{"formula": "IrLaSe3", "sg": "Pnma, orthorhombic", "xc": "r²SCAN+rVV10", "density [g/cm³]": 8.52, "cohesive energy [eV/atom]": 5.31}
{"formula": "Pt5ScSi", "sg": "P4/mmm, tetragonal", "xc": "r²SCAN", "density [g/cm³]": 15.90, "energy above competing phases [meV/atom]": -26, "cohesive energy [eV/atom]": 6.30, "states at Fermi level [per eV per atom]": 0.31}
{"formula": "LiBS2", "sg": "Pna21, orthorhombic", "xc": "r²SCAN", "density [g/cm³]": 2.28, "energy above competing phases [meV/atom]": 24, "cohesive energy [eV/atom]": 4.32}
{"formula": "Os2As3Se", "sg": "C2/m, monoclinic", "xc": "r²SCAN+rVV10", "density [g/cm³]": 10.87, "energy above competing phases [meV/atom]": 40, "cohesive energy [eV/atom]": 5.11}
{"formula": "TiZr4CN4", "sg": "I4/m, tetragonal", "xc": "r²SCAN", "density [g/cm³]": 6.78, "energy above competing phases [meV/atom]": 42, "cohesive energy [eV/atom]": 7.16, "states at Fermi level [per eV per atom]": 0.34}
{"formula": "PrB6", "sg": "Pm-3m, cubic", "xc": "r²SCAN", "density [g/cm³]": 4.81, "energy above competing phases [meV/atom]": -117, "states at Fermi level [per eV per atom]": 0.10, "experiment": "density 4.84 g/cm³ (cubic, 298 K)"}
{"formula": "Au2Ti3C2", "sg": "R-3m, rhombohedral", "xc": "PBEsol", "density [g/cm³]": 10.19, "energy above competing phases [meV/atom]": 0, "states at Fermi level [per eV per atom]": 0.45}
{"formula": "Rb3NaTe2O6", "sg": "P-3, trigonal", "xc": "r²SCAN+rVV10", "density [g/cm³]": 4.49, "energy above competing phases [meV/atom]": 29, "cohesive energy [eV/atom]": 3.76}
{"formula": "IrZr", "sg": "Cmcm, orthorhombic", "xc": "r²SCAN", "density [g/cm³]": 12.86, "energy above competing phases [meV/atom]": -124, "cohesive energy [eV/atom]": 7.38, "states at Fermi level [per eV per atom]": 0.33}
{"formula": "Sc3Bi5O12", "sg": "I-43m, cubic", "xc": "r²SCAN", "density [g/cm³]": 7.52, "energy above competing phases [meV/atom]": 95, "cohesive energy [eV/atom]": 5.03}
{"formula": "Nb5P4", "sg": "I4/m, tetragonal", "xc": "r²SCAN", "density [g/cm³]": 6.07, "energy above competing phases [meV/atom]": 179, "cohesive energy [eV/atom]": 5.95, "states at Fermi level [per eV per atom]": 0.37}
{"formula": "Hf2V2Si3", "sg": "P21/c", "xc": "r²SCAN", "density [g/cm³]": 8.46, "energy above competing phases [meV/atom]": 12, "cohesive energy [eV/atom]": 5.95, "states at Fermi level [per eV per atom]": 0.31}
{"formula": "BiPd3", "sg": "Pmma, orthorhombic", "xc": "r²SCAN", "density [g/cm³]": 12.69, "energy above competing phases [meV/atom]": -2, "cohesive energy [eV/atom]": 3.89, "states at Fermi level [per eV per atom]": 0.43}
{"formula": "HgCu2GeSe2S2", "sg": "C2, monoclinic", "xc": "r²SCAN", "density [g/cm³]": 6.02, "energy above competing phases [meV/atom]": 19, "cohesive energy [eV/atom]": 3.22}
{"formula": "Cu2B2O3I2", "sg": "C2, monoclinic", "xc": "r²SCAN", "density [g/cm³]": 4.41, "energy above competing phases [meV/atom]": 40, "cohesive energy [eV/atom]": 4.94}
{"formula": "LiCoP", "sg": "Pnma", "xc": "r²SCAN", "density [g/cm³]": 4.55, "energy above competing phases [meV/atom]": -17, "cohesive energy [eV/atom]": 3.90, "states at Fermi level [per eV per atom]": 0.47}
{"formula": "RbCu2NbSe2S2", "sg": "Ama2", "xc": "r²SCAN+rVV10", "density [g/cm³]": 4.44, "cohesive energy [eV/atom]": 4.34}
{"formula": "CuBS2", "sg": "Cmc21", "xc": "r²SCAN+rVV10", "density [g/cm³]": 3.36, "energy above competing phases [meV/atom]": 102, "cohesive energy [eV/atom]": 4.51}
{"formula": "SmBr3", "sg": "Cmcm, orthorhombic", "xc": "r²SCAN+rVV10", "density [g/cm³]": 5.56, "energy above competing phases [meV/atom]": -235, "experiment": "density 5.4 g/cm³ (rhombic)"}
{"formula": "HfThCu7Ba16Te7O48", "sg": "Amm2, orthorhombic", "xc": "r²SCAN+U", "density [g/cm³]": 6.97, "energy above competing phases [meV/atom]": 31}
{"formula": "Ru4SeS7", "sg": "R3, rhombohedral", "xc": "r²SCAN", "density [g/cm³]": 6.42, "energy above competing phases [meV/atom]": 17, "cohesive energy [eV/atom]": 4.68}
{"formula": "Co2Ta4Se13", "sg": "C2/m", "xc": "r²SCAN+rVV10", "density [g/cm³]": 7.46, "energy above competing phases [meV/atom]": 50, "cohesive energy [eV/atom]": 4.81, "states at Fermi level [per eV per atom]": 0.08}
{"formula": "ScYOSe2", "sg": "Pnma, orthorhombic", "xc": "r²SCAN", "density [g/cm³]": 5.06, "energy above competing phases [meV/atom]": 0, "cohesive energy [eV/atom]": 5.92}
{"formula": "Zr31N32", "sg": "Pm-3m", "xc": "r²SCAN", "density [g/cm³]": 7.08, "energy above competing phases [meV/atom]": 14, "cohesive energy [eV/atom]": 7.16, "states at Fermi level [per eV per atom]": 0.32}